DFT results

According to r2SCAN, a Cl interstitial defect in ordered PbZr0.5Ti0.5O3 in R3m, rhombohedral (remark: the guest may have taken a host atom's site; this charge state isn't settled) has a distance from the Cl atom to its nearest neighbour, Ti (charge +1) of 2.37 Å.